DFT results

Q: What does RPBE//rev-vdW-DF2 give for the elementary step CoH(PF₃)₄* → Co(PF₃)₄* + H* on CoSi(100) (Co/Si termination) precovered with 10.2 H nm⁻² (1.56 nm² cell) (remark: the barrier may be too high, as the path starts above the reactants' lowest state; no saddle, and the path may rise further)?
A: The maximum energy along the proposed reaction path, relative to the gas-phase reactant is 1.47 eV.